At the r2SCAN+U+rVV10 level, Mn₂SiO₃(OH)₂·H₂O (space group Pca2₁, No. 29) shows a calculated band gap of 2.9 eV.
According to DFT-HSE06, LiNO3 (space group R-3c) has a calculated band gap of 5.2 eV.